Calculated properties

Ca4Ga5O13Sc [#82] by DFT (PBEsol) (remark: doubtful: the cell and its end members may not have kept one structure) -> mixing energy relative to Ca4Sc6O13 and Ca4Ga6O13 in the I-43m structure -5.017 meV per atom
AgSc4Zr [#123] by PBEsol+SOC -> N(E) within ~0.2 eV of E_F 1.518 states/eV per atom
GePRu2Sr [#107] by HISS+SOC -> theoretical band gap 0.00 eV
PtSe8Zr3 [#164], under 1.5 GPa pressure by rVV10 -> lowest optical phonon frequency at Γ (imaginary shown as negative) 21.75 cm-1
ordered Na0.5Li1.5Te [#115] by DFT (PBEsol) -> bulk modulus B 25 GPa
Hf2OTi2 [#123], ε_[110] = -1%, uniaxial by HSE06 hybrid DFT -> theoretical band gap 0.00 eV
ordered Al0.75Ga0.25P0.25As0.25Sb0.5 [#38] by HSE06 hybrid DFT -> theoretical band gap 1.01 eV
AsH2Rb [#44] by PBE0 -> volume 25.1 Å³/atom
Ga2InRh [#119] by HISS -> theoretical band gap 0.00 eV
GdScO2 [R-3m], at 4 GPa by DFT (PBEsol) -> ΔV/V -3.212 %
BCHfZr [#123] by OFR2 -> heat of formation -0.76 eV/atom
SiYZn [#109] by r2SCAN meta-GGA -> 300 K lattice-scattering resistivity in the basal plane 27.08 micro-ohm cm, phonon-limited resistivity along the c axis at 300 K 25.07 micro-ohm cm, total EPC strength λ 0.383, electron mean free path at 300 K 6.766 nm